[r2SCAN] VI2 (Pnma): calculated density = 5.17 g/cm³, energy relative to competing phases = 43 meV per atom, cohesive energy E_c = 3.22 eV per atom; vs experimental value: VI2 (P-3m1): cohesive energy = 3.4 eV per atom (heats of formation); VI2 (β): density = 5.25 g/cm³
[r2SCAN+rVV10] KScGeS4 (P21): calculated density = 2.89 g/cm³, energy relative to competing phases = 37 meV per atom, cohesive energy E_c = 4.41 eV per atom
[r2SCAN] Be2AlNbN4 (I-4): calculated density = 4.09 g/cm³, energy relative to competing phases = 89 meV per atom, cohesive energy E_c = 5.78 eV per atom
[r2SCAN] NpIr₂Si₂ (P4/nmm, tetragonal): calculated density = 13.32 g/cm³, energy relative to competing phases = -115 meV per atom, cohesive energy E_c = 6.62 eV per atom, total density of states (TDOS) at E_F = 0.49 per eV per atom
[PBE] orthorhombic CrN (Pmmn): calculated density = 6.26 g/cm³, energy relative to competing phases = 39 meV per atom, cohesive energy E_c = 5.17 eV per atom, total density of states (TDOS) at E_F = 0.17 per eV per atom; vs experimental value: CrN (NaCl type, Fm-3m): cohesive energy = 5.14 eV per atom; CrN (fcc, Fm-3m): density = 6.14 g/cm³
[PBE] Cs₃PO₄ (Cc, monoclinic): calculated density = 4.37 g/cm³, energy relative to competing phases = 21 meV per atom, cohesive energy E_c = 4.37 eV per atom
[r2SCAN] FeW₂N₅ (C222₁, orthorhombic): calculated density = 6.57 g/cm³, energy relative to competing phases = 244 meV per atom, cohesive energy E_c = 5.71 eV per atom
[r2SCAN] CsCoAuAs (P4/nmm, tetragonal): calculated density = 7.69 g/cm³, energy relative to competing phases = 118 meV per atom, cohesive energy E_c = 3.25 eV per atom, total density of states (TDOS) at E_F = 0.34 per eV per atom
[PBE] LiCl (P6₃/mmc, hexagonal): calculated density = 1.75 g/cm³, cohesive energy E_c = 3.37 eV per atom; vs experimental value: LiCl (Fm-3m): density = 2.068 g/cm³ (single crystal, 295 K), cohesive energy = 3.4 eV per atom
[r2SCAN+rVV10] Ta₂S (P4/nmm, tetragonal): calculated density = 12.90 g/cm³, cohesive energy E_c = 7.28 eV per atom, total density of states (TDOS) at E_F = 0.612 per eV per atom
[r2SCAN] BaPtIn4 (Cmcm): calculated density = 8.45 g/cm³, energy relative to competing phases = 18 meV per atom, cohesive energy E_c = 3.50 eV per atom, total density of states (TDOS) at E_F = 0.34 per eV per atom
[PBE] Gd2CdS4 (I-42d): calculated density = 5.17 g/cm³, energy relative to competing phases = 55 meV per atom, cohesive energy E_c = 4.54 eV per atom; vs experimental value: Gd2CdS4 (Th3P4 type, I-43d): density = 5.76 g/cm³
[r2SCAN] K₂BeS₂ (P2₁/c, monoclinic): calculated density = 2.04 g/cm³, energy relative to competing phases = 14 meV per atom, cohesive energy E_c = 3.60 eV per atom
[r2SCAN] Co₃Pt₄Cu (P4/mmm, tetragonal): calculated density = 15.85 g/cm³, energy relative to competing phases = 1 meV per atom, cohesive energy E_c = 5.25 eV per atom, total density of states (TDOS) at E_F = 0.65 per eV per atom
[PBE] Cs₂O (Pn3̄m, cubic): calculated density = 3.41 g/cm³, energy relative to competing phases = 248 meV per atom, cohesive energy E_c = 2.25 eV per atom, total density of states (TDOS) at E_F = 0.30 per eV per atom; vs experimental value: Cs2O (CdCl2 type, R-3m): density = 4.69 g/cm³ (pycnometric); Cs2O (R-3m): cohesive energy = 723 kJ/mol (atomization energy of the solid, per formula unit)
[r2SCAN+rVV10] Na₄TiS₄ (I4̄2m, tetragonal): calculated density = 1.86 g/cm³, energy relative to competing phases = 71 meV per atom, cohesive energy E_c = 3.80 eV per atom